Calculated properties

MoRuSi in F4̄3m, cubic was studied in r2SCAN+rVV10, where its enthalpy of formation equals -0.26 eV/atom.
Within r2SCAN, Zr2MoN2 in P4/nmm is found to have an enthalpy of formation of -1.55 eV/atom.
Ru₂WO₆ in Pna2₁, orthorhombic was studied in r2SCAN+U, where its enthalpy of formation equals -1.57 eV/atom.
Ga₂Se₅ in C2, monoclinic was studied in r2SCAN+rVV10, where its enthalpy of formation equals -0.47 eV/atom.
Within r2SCAN+U, Na₃CaFe₂(PO₄)₃ in C2/c, monoclinic is found to have an enthalpy of formation of -2.51 eV/atom.
Cs₄TiSiAs₄ in I222, orthorhombic was studied in r2SCAN, where its enthalpy of formation equals -0.72 eV/atom.
Within r2SCAN, Ba₂YGa in Cmcm, orthorhombic is found to have an enthalpy of formation of -0.31 eV/atom.
LuZnPO in R-3m was studied in r2SCAN+rVV10, where its enthalpy of formation equals -2.06 eV/atom.
Within r2SCAN, Hf₃CoRh₂Bi₃ in Pnma, orthorhombic is found to have an enthalpy of formation of -0.31 eV/atom.
AsP in Fm3̄m, cubic was studied in r2SCAN, where its enthalpy of formation equals 0.21 eV/atom.
ordered ZnSe₀.₂₅S₀.₇₅ in Amm2, orthorhombic was studied in r2SCAN, where its enthalpy of formation equals -0.89 eV/atom.
ZrBeP₂ in I4̄2d, tetragonal was studied in r2SCAN, where its enthalpy of formation equals -0.52 eV/atom.
Within r2SCAN, In₃O₄ in Fd3̄m, cubic is found to have an enthalpy of formation of -1.65 eV/atom.
CaAs2O6 in Pnma was studied in r2SCAN, where its enthalpy of formation equals -1.79 eV/atom.
Within r2SCAN, CaC₅ in C2/m, monoclinic (spin-paired calculation) is found to have an enthalpy of formation of -0.04 eV/atom.
AgGaSeS in Cc, monoclinic was studied in r2SCAN, where its enthalpy of formation equals -0.58 eV/atom.
Si3BC3N in R3m was studied in PBEsol, where its enthalpy of formation equals -0.36 eV/atom.
Within r2SCAN0, K₄Hf₂(O₂)F₁₀ in C2/m, monoclinic is found to have an enthalpy of formation of -3.46 eV/atom.
Ac2Si2O7 in Pnma was studied in r2SCAN, where its enthalpy of formation equals -3.51 eV/atom.
HfTa₄AlGe₂ in I4/mcm, tetragonal was studied in r2SCAN, where its enthalpy of formation equals -0.40 eV/atom.
Within r2SCAN, MnCrNbO₆ in P4₂nm, tetragonal is found to have an enthalpy of formation of -2.47 eV/atom.
Within r2SCAN, vacancy-ordered double perovskite cesium tin(IV) iodide is found to have an enthalpy of formation of -1.07 eV/atom.
Within rev-vdW-DF2, BiTaS₂ in P6₃/mmc, hexagonal is found to have an enthalpy of formation of -0.75 eV/atom.
ordered Ba₀.₅Sr₀.₅ZrSe₀.₅S₂.₅ in Pmc2₁, orthorhombic was studied in HSE06, where its enthalpy of formation equals -1.97 eV/atom.
Within r2SCANh, mercury(II) metavanadate (HgV₂O₆) in C2/m, monoclinic is found to have an enthalpy of formation of -2.06 eV/atom.
Measurements on SiS2 (Ibam) find a formation enthalpy of -250.6 kJ/mol (298 K). Within HSE06+D3, tetragonal silicon disulfide in I4̄2d, tetragonal is found to have an enthalpy of formation of -0.74 eV/atom.
magnesium tantalate (MgTa₂O₆) in P4₂/mnm, tetragonal was studied in r2SCAN, where its enthalpy of formation equals -3.15 eV/atom.
Within r2SCAN, Zn₂AuAlTe₄ in I4̄2m, tetragonal is found to have an enthalpy of formation of -0.46 eV/atom.
Within r2SCAN, Sr₂Bi₂O₅ in Pnma, orthorhombic is found to have an enthalpy of formation of -2.13 eV/atom.
Ba₂Os₃IrB₃C in Pmm2, orthorhombic was studied in r2SCAN, where its enthalpy of formation equals -0.22 eV/atom.
G-praseodymium disilicate was studied in r2SCAN, where its enthalpy of formation equals -3.42 eV/atom.
Within r2SCAN, NbV₂ in Fd3̄m, cubic is found to have an enthalpy of formation of -0.05 eV/atom.